DFT results

crystal  symmetry  case  functional  result  expt.
Pd3Sn7  Im-3m  -  PET-OMat-S (machine-learned potential)  volume per atom 23 Å^3/atom  -
Sr4CaS5  I4/mmm  -  GGA-PBEsol  elastic stiffness constant C<sub>13</sub> 19.13 GPa; elastic stiffness constant C<sub>33</sub> 125.6 GPa; elastic stiffness constant C<sub>44</sub> 27.13 GPa; VRH Poisson's ratio 0.232; longitudinal acoustic velocity (polycrystalline average) 5.372 km s⁻¹; speed of sound (shear waves, polycrystal) 3.174 km s⁻¹  -
Cr<sub>2</sub>InLuO<sub>8</sub>  P-3m1  -  LDA+U  calculated minimum vertical band gap 1.793 eV  -
NiF3  R-3  -  PBEsol+SOC  net spin moment 0.3 μB per atom  -
Ba2AgCd4Al3  P-4m2  -  WC  density of electronic states g(E) within roughly 0.2 eV on either side of the Fermi level 0.537 states/eV per atom  -
AlCrMo<sub>4</sub>N<sub>2</sub>  P-6m2  -  r²SCAN  ΔE<sub>f</sub> 0.0 eV atom⁻¹  -
K2NiF4-type Ca<sub>2</sub>SiO<sub>4</sub>  -  external pressure of 8 GPa  DFT-LDA  directionally averaged hole effective mass (harmonic mean) 1.056 m₀  -
AuAgIr<sub>8</sub>  P2/m  -  HSE  Debye temperature (elastic) 352.9 K  -
Ni<sub>2</sub>Pt<sub>2</sub>Co<sub>3</sub>Pd<sub>3</sub>  P4mm  -  TM  net spin moment 0.9 μB per atom  -
CaIrPb2  Cmcm  -  HSEsol  calculated E<sub>g</sub> 0.0 eV  -
Al<sub>4</sub>Pt<sub>3</sub>Ni<sub>3</sub>Co<sub>2</sub>  Pm  external pressure of 10 GPa  GGA-PBEsol  volume per atom 12 Å^3/atom  -
AlFe<sub>6</sub>Ta  P4/mmm  -  GGA-PBEsol  ΔE<sub>f</sub> -0.1 eV atom⁻¹  -
Rb2PbTe2  Ibam  -  AM05  directionally averaged hole effective mass (harmonic mean) 1.637 m₀  -
Cd5SeTe4  I-4  +6.75% shear strain between [110] and [001]  r²SCAN  directionally averaged hole effective mass (harmonic mean) 0.232 m₀; strain energy E<sub>s</sub> 9.886 meV atom⁻¹; shear stress σ<sub>s</sub> 1.379 GPa  -
Al<sub>3</sub>Cu<sub>3</sub>Pt  R3m  -  r²SCAN  volume per atom 14 Å^3/atom  -
4H-SiC  -  -  rMGGAC  electron band mass 0.35 m₀  electron mass 0.36 m_e (4H, 300 K)